{"compound": "amorphous InGaZnO4", "system": "In atom (neighbours O at 1.98, 2.26, 2.35, 2.39 and 2.51 Å; H at 1.79 Å; nearest metal Ga at 3.10 Å; 1.79 Å from the defect) at an O vacancy holding two H (charge +2; as one H on metal and a hydroxyl; the missing O was bonded to 3 In and 1 Zn; nearest metals In at 2.0 Å, In at 2.3 Å, In at 2.4 Å, Zn at 2.4 Å and Zn at 3.0 Å)", "method": "r2SCAN meta-GGA", "remark": "not checked against measurements; a learned potential made the glass; without the cell's charged background, about 0.2 eV higher per unit of positive charge; with the core hole its sign may differ", "In 1s XPS binding energy shift (initial-state approximation) referenced to the mean of all In sites in the defect-free film [eV]": 0.66, "initial-state In 1s core-level binding energy shift relative to the same atom in the defect-free structure [eV]": 0.73}